Calculated properties

According to r²SCAN, TiV2Ir (F-43m) has a D(E) averaged from about 0.2 eV below to about 0.2 eV above E_F of 0.749 states/eV per atom and a mean Fermi velocity ⟨v_F⟩ of 3.683 10⁵ m/s.
At the BEEF-vdW level, the (11-20) surface of BaCu2Al (R-3m) (12.8 Å film) shows a work function φ of 3.16 eV.
According to HSE06, a (10-10) slab of Zr3Mn3Ge2Si (P-62m) (11.3 Å thick) has a magnetic moment of 0.98 μB/atom.
At the r²SCAN level, a neutral native rhodium interstitial (Rh_i) in La6RhSn2 (P31m) (simulation box of 27 atoms) shows a D(E) averaged from about 0.4 eV below to about 0.4 eV above E_F of 0.935 states/eV per atom.
At the PET-OMat-S+D3(BJ) (machine-learned potential) level, BaCaAs2 (P-6m2) shows a Voigt–Reuss–Hill shear modulus of 18.93 GPa, an E_Hill of 48.98 GPa, a c11 of 59.40 GPa, a c12 of 36.32 GPa, a c13 of 22.44 GPa and a c33 of 75.55 GPa.
At the r²SCAN+rVV10 level, SnVPtS6 (Cm) shows a highest spin magnetic moment among all atomic sites of 1.231 μB.
According to TM, a neutral S vacancy (site 5 of 5) in W3MoS5Te3 (Pm) (24-atom cell) (remark: doubtful) has a total spin magnetic moment of the cell of 0.125 μB and a highest spin magnetic moment among all atomic sites of 0.088 μB.
At the PBEsol level, a (10-11) slab of Co5Ge3 (P6_3/mcm) (5.6 Å thick) shows a D(E) averaged from about 0.2 eV below to about 0.2 eV above E_F of 1.159 states/eV per atom, a spin polarization around the Fermi energy of -44.74 % and a highest spin magnetic moment among all atomic sites of 1.384 μB.
At the PBEsol level, a neutral titanium vacancy (V_Ti) (11-fold site) in Ti2Al (P6_3/mmc) (36-atom simulation cell, Al-rich chemical potentials) shows an E_f of 1.36 eV.
At the PBEsol level, a (100) slab of Pb2SnSSe2 (Imm2) (4.2 Å thick) shows a computed bandgap of 1.32 eV.
At the r²SCAN level, a neutral Mg-on-Se antisite (site 2 of 2) in MgMnSe2O8 (I-4m2) (36-atom cell) shows a total spin magnetic moment of the cell of 11 μB.
At the TPSS level, In2S3 (Cc) shows a threshold energy for strong absorption (10 per micrometer) of 2.885 eV, an optical reflectivity at a wavelength of 589 nm of 22.34 %, a refractive index n (λ = 589 nm) of 2.787, an absorption index k at 589 nm of 0.118, a refractive index n (λ = 193 nm) of 1.909 and an absorption index k at 193 nm of 1.795. As measured, In2S3 (γ, P-3m1) has a refractive index of 2.84 (300 K, Sb-doped).
According to LDA, TlAsTe2 (R3m) (remark: doubtful: it includes the strain energy of another functional's geometry) has a formation energy of -0.06 eV atom⁻¹.
At the PET-OMat-S (machine-learned potential) level, Zn4SeS3 (Cm) shows an atomic volume of 21.0 Å3/atom.
At the PBEsol level, a (001) slab of YScGa (Pnma) (8.2 Å thick) shows a specific surface energy of 1.27 J/m².
At the mBEEF level, a (001) slab of Al (P4_132) (10.4 Å thick) shows a work function φ of 4.17 eV. In the lab, Al (fcc, Fm-3m) shows a work function of 4.41 eV ((001) face).